First-principles data

According to harmonic transition-state theory on r2SCAN+rVV10//rev-vdW-DF2, the reaction NH3* → NH2* + H* on Mo(110) precovered with 1.1 C6H6 per nm² (1.75 nm² cell) (remark: the same calculation in rev-vdW-DF2 missed its lab check on clean surfaces' barriers; any barrier to entering the layer is left out) has a log10 of the reactive uptake coefficient at 300 °C, excluding site blocking by the layer of -0.1.
At the PBEsol on r2SCAN geometries level, Ru at an Ta site in a-Ta2N (avg. over sites) (remark: not checked against measurements; a learned potential made the glass; sites were chosen for an easy hop of the host's atom) shows a vacancy-mediated migration barrier into an adjacent Ta vacancy of 0.39 eV.
According to HSE, Pd on Zr's site in monoclinic ZrO2 [P21/c] (in its lowest form at each charge) (remark: not checked against measurements) has a V_rel (q = -2, EF = VBM) of 4.2 Å3, a relaxation volume in charge state -2 with the Fermi level at the conduction band minimum of 5.3 Å3, a linear strain dependence of the formation energy under in-plane biaxial tension on (001), defect charge -2, Fermi level pinned at the valence band edge of -217 meV/% and a strain derivative of the defect formation energy under uniaxial tension along [100], charge state -2, Fermi level at the VBM of -68 meV/%.
At the LAK on r2SCAN geometries level, an In atom (with a share of the trapped electrons; neighbours O at 2.19, 2.20 and 2.22 Å; nearest metal In at 2.98 Å; 2.71 Å from the defect) at interstitial H (charge -1; as a hydroxyl; nearest metals Zn at 2.5 Å, Ga at 2.6 Å, In at 2.7 Å, Zn at 2.8 Å and Ga at 3.0 Å) in low-density a-InGaZnO4 (ρ = 5.53 g/cm³) (remark: such values missed their lab check, which had only other elements; a learned potential made the glass; the structure isn't a minimum in HSE06; metals trap two of the electrons, and in HSE06 such forms are almost never as stable as charge +1; includes a lasting rearrangement of the glass) shows a ¹¹⁵In NQCC (C_Q) of -330 MHz and a quadrupole asymmetry parameter η of 0.56.
At the r2SCAN on HSE06 geometries level, a substitutional B impurity at the Si site paired with a substitutional C impurity at the O site (B(Si)–C(O)) in alpha-quartz SiO2 (charge 0, spin 1/2, about C1 symmetry, nucleus: O with 2 Si at 1.61 to 1.63 Å, 2.93 Å from the atom with the most spin) shows a ¹⁷O quadrupole coupling constant of -5.44 MHz and a spin-up minus spin-down electron count in the atom's Voronoi cell of 0.013 electrons.
According to r2SCAN+rVV10, the reaction Si2H6(g) → Si2H5* + H* (dissociative adsorption) at two bonded surface atoms (bare Ge and bare Ge) on H-terminated Ge(110) except at the reaction site (1.36 nm² supercell) has a TS distance between the Si and Ge atoms that become bonded of 2.84 Å, a TS distance between the H and Ge atoms that become bonded of 1.65 Å, a transition-state interatomic distance of the Si–H bond broken in the reaction of 1.79 Å and a lower-bound estimate of the transition structure's imaginary frequency of 218 1/cm.
According to rev-vdW-DF2, AlI3 adsorbed on Al-terminated θ-CuAl2(001) precovered with 3.8 (Cp) per nm² (supercell area of 1.83 nm²) (remark: this method missed its lab check on clean surfaces; the surface itself rearranges; an adsorbed state may be short-lived; the search may have missed a lower arrangement of the layer; the clean surface's cell may differ in width; it binds differently on the clean surface) has a change in E_ads with respect to the pristine surface (positive = less strongly bound) of 0.78 eV.
At the rev-vdW-DF2 level, an ordered monolayer of the phosphonic acid C12H11O3P (R-PO(OH)2 → RPO3H* + H*, R = biphenyl-4-yl, H* on a surface anion) on alpha-phase Al2O3 with a clean exposed (0001) plane (molecular coverage 5.11 nm⁻², 2 per periodic cell) (remark: this kind of calculation missed its lab check; protons moved, so the layer isn't quite the equation's product; includes a rearrangement of the surface) shows a monolayer thickness d between the uppermost atoms of the uncoated substrate and of the molecules, neglecting H of 11.5 Å.
According to r²SCAN, the non-dissociated screw dislocation in GaAs [F-43m, No. 216] (Burgers vector 1/2⟨110⟩, line along ⟨110⟩, core structure: glide set, reconstructed with a double period, dipole array with cores 20 Å apart) (remark: not checked against measurements) has a minimum bond angle at the core of 91 degrees, a maximum bond angle at the dislocation core of 127 degrees, a lower bound of the signed atomic volume change (Voronoi, vs. bulk) at the core of -3.6 % and a maximum Voronoi volumetric strain of an atom in the core, relative to bulk of 5.7 %.
According to rev-vdW-DF2//r2SCAN+rVV10, the reaction N-H* + Ru(EtCp)2 → N-Ru(EtCp)* + EtCpH (Ru(EtCp)2 = bis(ethylcyclopentadienyl)ruthenium) at a full inhibitor layer of CF3COOH (bound by CF3COOH + NH2* → C2O2F3* + NH3; 3.4 per nm²) on a-Si3N4 with 4.3 NH2/nm² and 4.3 NH/nm² (surface cell area 1.16 nm²) (remark: not checked against measurements; its edge-sharing tetrahedra may be unusually reactive; one patch of a glass that a learned potential made; the slab has a lower form) has an apparent barrier (transition state vs. separated reactants) of 3.53 eV, an activation barrier from the adsorbed state of 4.10 eV, a change in transition-state energy due to the inhibitor (inhibited − uninhibited, most favorable site on each) of 1.91 eV, an energy change of reaction from isolated reactants to adsorbed products of 2.35 eV and a ΔEr for non-interacting reactants going to non-interacting products of 2.55 eV.
At the r2SCAN-D4//ωB97X-D3(BJ) level, the reaction GaH3(OH2)(g) → GaH2(OH2)(g) + H(g) (remark: not checked against measurements) shows a bond dissociation energy at 0 K of 3.40 eV.
According to r2SCAN+rVV10, H2S adsorbed on AlN(10-10), with one OH on each top Al and one H on each top N (coverage 1.08 per nm², intact) (remark: not checked against measurements; the surface is metastable, as it has a lower form) has an Ead (negative values indicate attraction to the surface) of -0.39 eV.